{"compound": "RuCoAl2", "space_group": "P4/mmm", "system": "(110) surface, 4.1 Å film", "method": "GGA-PBE", "remark": "doubtful: it includes the strain energy of another functional's geometry", "surface energy [J/m2]": 2.28}
{"compound": "Pd2GeSi", "space_group": "Pmn21", "system": "(100) surface, 7.0 Å film", "method": "r²SCAN", "remark": "doubtful: it includes the strain energy of another functional's geometry", "surface energy [J/m2]": 1.25}
{"compound": "AlCu", "space_group": "P4/mmm", "system": "(110) surface, 7.9 Å film", "method": "WC", "remark": "doubtful: it includes the strain energy of another functional's geometry", "surface energy [J/m2]": 1.38}
{"compound": "HfTi₂N₃ (hafnium titanium nitride)", "space_group": "P3̄m1, #164", "system": "(101̄0) face, 5.4-Å-thick slab", "method": "GGA-PBE", "surface energy [J/m2]": 2.57}
{"compound": "LiAlO2", "space_group": "P41212", "system": "(001) surface, 9.4 Å film", "method": "GGA-PBEsol", "surface energy [J/m2]": 1.71}
{"compound": "AgCu6", "space_group": "C2/m", "system": "(001) surface, 11.5 Å film", "method": "DFT-LDA", "remark": "doubtful: it includes the strain energy of another functional's geometry", "surface energy [J/m2]": 2.57}
{"compound": "Rb2SiF6", "space_group": "Fm-3m", "system": "(110) surface, 9.2 Å film", "method": "SevenNet-l3i5 (machine-learned potential)", "surface energy [J/m2]": 0.18}
{"compound": "InTe (indium telluride)", "space_group": "P6₃/mmc, #194", "system": "(101̄0) face, 3.7-Å-thick slab", "method": "MACE-MPA-0 (machine-learned potential)", "surface energy [J/m2]": 0.21}
{"compound": "Cs₂HF(112̄0) surface", "space_group": "R3̄m, #166", "system": "6.5-Å-thick slab", "method": "GGA-PBEsol", "surface energy [J/m2]": 0.25}
{"compound": "M'-TaYO₄(010) surface", "space_group": "P2/c, #13", "system": "11.1-Å-thick slab", "method": "DFT-LDA", "remark": "doubtful: it includes the strain energy of another functional's geometry", "surface energy [J/m2]": 1.03}
{"compound": "B1 CdO(001) surface", "system": "14.1-Å-thick slab", "expt.": "CdO (Fm-3m): mean surface energy = 0.5 J/m² (rough surface enthalpy from heat of dissolution of powder, heat of solution calorimetry)", "method": "SevenNet-l3i5 (machine-learned potential)", "surface energy [J/m2]": 0.52}
{"compound": "AlBN2", "space_group": "P3m1", "system": "(11-20) surface, 7.2 Å film", "method": "PW91", "remark": "doubtful: it includes the strain energy of another functional's geometry", "surface energy [J/m2]": 1.24}
{"compound": "YPd₂Sb₂ (yttrium palladium antimonide)", "space_group": "P4/nmm, #129", "system": "(100) face, 6.7-Å-thick slab", "method": "PET-MAD-S 1.6 (machine-learned potential)", "surface energy [J/m2]": 0.79}
{"compound": "LaTaO4", "space_group": "I-4m2", "system": "(100) surface, 8.0 Å film", "method": "MACE-MPA-0 (machine-learned potential)", "surface energy [J/m2]": 0.50}
{"compound": "MgGeAs2", "space_group": "I-42d", "system": "(110) surface, 8.4 Å film", "method": "r²SCAN", "remark": "doubtful: it includes the strain energy of another functional's geometry", "surface energy [J/m2]": 0.68}
{"compound": "CsAlBr₄ (cesium aluminum bromide)", "space_group": "Pnma, #62", "system": "(100) face, 12.6-Å-thick slab", "method": "r²SCAN", "remark": "doubtful: it includes the strain energy of another functional's geometry", "surface energy [J/m2]": 0.08}
{"compound": "intermetallic CrFe₄(100) surface", "space_group": "C2/m, #12", "system": "5.7-Å-thick slab", "method": "GGA-PBEsol", "surface energy [J/m2]": 3.09}
{"compound": "chalcopyrite AlCuSe₂(110) surface", "system": "5.9-Å-thick slab", "method": "GGA-PBEsol", "surface energy [J/m2]": 0.41}
{"compound": "Zn₂Cd₃S₃Se₂(112̄0) surface", "space_group": "R3m, #160", "system": "8.1-Å-thick slab", "method": "DFT-LDA", "remark": "doubtful: it includes the strain energy of another functional's geometry", "surface energy [J/m2]": 0.56}
{"compound": "RuSeTe(100) surface", "space_group": "Pmn2₁, #31", "system": "9.8-Å-thick slab", "method": "r²SCAN", "remark": "doubtful: it includes the strain energy of another functional's geometry", "surface energy [J/m2]": 1.19}
{"compound": "Co3Al", "space_group": "Pm-3m", "system": "(111) surface, 4.1 Å film", "method": "MACE-MPA-0 (machine-learned potential)", "surface energy [J/m2]": 1.94}
{"compound": "HfFeGe", "space_group": "P-62m", "system": "(10-10) surface, 11.2 Å film", "method": "r²SCAN", "remark": "doubtful: it includes the strain energy of another functional's geometry", "surface energy [J/m2]": 2.13}
{"compound": "ZrSiTe(100) surface", "space_group": "P4/nmm, #129", "system": "9.2-Å-thick slab", "method": "GGA-PBE", "remark": "doubtful: it includes the strain energy of another functional's geometry", "surface energy [J/m2]": 1.40}
{"compound": "W₂MoSi₆ (tungsten molybdenum silicide)", "space_group": "C2/m, #12", "system": "(100) face, 11.8-Å-thick slab", "method": "GGA-PBE", "surface energy [J/m2]": 2.41}
{"compound": "ilmenite SnCdO₃(112̄0) surface", "system": "11.0-Å-thick slab", "method": "r2SCAN+D3(BJ)", "remark": "doubtful: it includes the strain energy of another functional's geometry", "surface energy [J/m2]": 1.54}
{"compound": "intermetallic Pd₂Ni₃(100) surface", "space_group": "C2/m, #12", "system": "3.7-Å-thick slab", "method": "MEAM (force field)", "surface energy [J/m2]": 1.67}
{"compound": "hexagonal GaP(112̄0) surface", "system": "7.7-Å-thick slab", "expt.": "GaP (F-43m): surface energy = 0.94 J/m² ((110) face, fracture energy, fracture experiments)", "method": "optB88-vdW", "remark": "doubtful: it includes the strain energy of another functional's geometry", "surface energy [J/m2]": 0.84}
{"compound": "wurtzite GaSb(112̄0) surface", "system": "8.5-Å-thick slab", "method": "DFT-LDA", "surface energy [J/m2]": 0.57}
{"compound": "TiMo3N2", "space_group": "Imm2", "system": "(010) surface, 6.3 Å film", "method": "r²SCAN", "remark": "doubtful: it includes the strain energy of another functional's geometry", "surface energy [J/m2]": 2.00}
{"compound": "InGaAlAs₃ (indium gallium aluminum arsenide)", "space_group": "Imm2, #44", "system": "(010) face, 4.2-Å-thick slab", "method": "GGA-PBE", "surface energy [J/m2]": 0.45}
{"compound": "CeB₆ (cerium boride)", "space_group": "Pm3̄m, #221", "system": "(111) face, 7.1-Å-thick slab", "method": "PET-OMat-S (machine-learned potential)", "surface energy [J/m2]": 1.54}
{"compound": "Lu₂Sc₃N₅ (lutetium scandium nitride)", "space_group": "Immm, #71", "system": "(010) face, 6.9-Å-thick slab", "method": "GGA-PBE", "surface energy [J/m2]": 1.19}